Simulation summary

Ti-Al compound Ti₂Al in Cmcm / r2SCAN / mean Bader charge (Ti): 0.54 e / mean Bader charge (Al): -1.08 e
Cu-Zn-Ga compound Cu₅Zn₂Ga₂ in C2/m / r2SCAN / mean Bader charge (Cu): -0.15 e / mean Bader charge (Zn): 0.21 e / mean Bader charge (Ga): 0.16 e
Mg-Ni-Sn compound MgNi₂Sn₄ in R-3m / r2SCAN / mean Bader charge (Mg): 1.54 e / mean Bader charge (Ni): -0.69 e / mean Bader charge (Sn): -0.04 e
MoOs3 in P63/mmc / r2SCAN / mean Bader charge (Mo): 0.96 e / mean Bader charge (Os): -0.32 e
palladium platinum antimonide (PdPtSb₂) in P-3m1 / r2SCAN / mean Bader charge (Pd): -0.31 e / mean Bader charge (Pt): -0.80 e / mean Bader charge (Sb): 0.56 e
RbNaSnF6 in P-31c / r2SCAN / mean Bader charge (Rb): 0.94 e / mean Bader charge (Na): 0.91 e / mean Bader charge (Sn): 2.82 e / mean Bader charge (F): -0.78 e
potassium beryllium manganese selenide (KBeMnSe₃) in Cmcm / r2SCAN / mean Bader charge (K): 0.83 e / mean Bader charge (Be): 1.64 e / mean Bader charge (Mn): 1.22 e / mean Bader charge (Se): -1.23 e
Sb₂Se in P2/m / r2SCAN+rVV10 / mean Bader charge (Sb): 0.31 e / mean Bader charge (Se): -0.62 e
Mg-Cr-Rh compound MgCrRh₆ in P4/mmm / r2SCAN / mean Bader charge (Mg): 1.62 e / mean Bader charge (Cr): 1.06 e / mean Bader charge (Rh): -0.45 e
Li5Rh3O8 in P-1 / r2SCAN / mean Bader charge (Li): 0.91 e / mean Bader charge (Rh): 1.48 e / mean Bader charge (O): -1.12 e
yttrium antimonide (Y₅Sb₄) in P6₃/mcm / r2SCAN+rVV10 / mean Bader charge (Y): 1.44 e / mean Bader charge (Sb): -1.80 e
Y-Pt-Sn compound YPt₂Sn in P6₃/mmc / r2SCAN / mean Bader charge (Y): 1.84 e / mean Bader charge (Pt): -1.23 e / mean Bader charge (Sn): 0.62 e
palladium bismuth selenide (Pd₅BiSe₂) in I4/mmm / r2SCAN+rVV10 / mean Bader charge (Pd): -0.08 e / mean Bader charge (Bi): 0.70 e / mean Bader charge (Se): -0.15 e
Na3ScSb2Se6 in C2/m / r2SCAN+rVV10 / mean Bader charge (Na): 0.85 e / mean Bader charge (Sc): 1.81 e / mean Bader charge (Sb): 1.09 e / mean Bader charge (Se): -1.09 e
Ba₃SbAs in P2₁/c / r2SCAN+rVV10 / mean Bader charge (Ba): 1.25 e / mean Bader charge (Sb): -1.88 e / mean Bader charge (As): -1.88 e
Co-Ni compound CoNi₃ in Pmm2 / r2SCAN / mean Bader charge (Co): 0.18 e / mean Bader charge (Ni): -0.06 e
sodium lithium titanium sulfide (Na₅Li₃Ti₂S₈) in C2/c / r2SCAN / mean Bader charge (Na): 0.86 e / mean Bader charge (Li): 0.89 e / mean Bader charge (Ti): 1.80 e / mean Bader charge (S): -1.32 e
zinc indium vanadium oxide (ZnIn₂VO₆) in P1 / r2SCAN+U / mean Bader charge (Zn): 1.34 e / mean Bader charge (In): 1.98 e / mean Bader charge (V): 2.20 e / mean Bader charge (O): -1.25 e
Sc10Ga3Bi3 in P-62m / r2SCAN / mean Bader charge (Sc): 1.26 e / mean Bader charge (Ga): -2.26 e / mean Bader charge (Bi): -1.94 e
Ag₃SeF in P2₁/c / r2SCAN / mean Bader charge (Ag): 0.43 e / mean Bader charge (Se): -0.52 e / mean Bader charge (F): -0.77 e
lithium niobium oxide (LiNb₈O₁₀) in I4₁/amd / r2SCAN / mean Bader charge (Li): 0.91 e / mean Bader charge (Nb): 1.49 e / mean Bader charge (O): -1.29 e
rubidium thallium iodide (Rb₂Tl₃I₅) in C2/m / r2SCAN+rVV10 / mean Bader charge (Rb): 0.83 e / mean Bader charge (Tl): 0.58 e / mean Bader charge (I): -0.68 e
Sr-In-Sn compound Sr₈In₂Sn in Immm / r2SCAN / mean Bader charge (Sr): 1.07 e / mean Bader charge (In): -2.94 e / mean Bader charge (Sn): -2.68 e
La-Co compound La₂Co₃ in Cmce / r2SCAN / mean Bader charge (La): 1.08 e / mean Bader charge (Co): -0.72 e